Calculated properties

When Pt2ZnGe2 (P-3m1) is calculated with DFT-PBEsol, the density of states within about 0.2 eV of the Fermi level is 0.435 states/eV per atom.
We ran DFT-PBEsol on BaSmFe2O5 (P4/mmm) and found that its largest spin moment on one atom is 5.107 μB.
We ran PET-MAD-S 1.6+D3(BJ) (machine-learned potential) on KNaBeGeF6 (R3) and found that its elastic constant C44 is 13.79 GPa, its Poisson's ratio (Hill average) is 0.332, its longitudinal speed of sound in a polycrystal is 3.618 km/s, its transverse speed of sound in a polycrystal is 1.814 km/s and its elastic Debye temperature is 241.6 K.
When FeNiSe (P-3m1) (lattice fixed to that of FeNiTe) is calculated with SOGGA, the net magnetic moment is 0.99 μB per atom.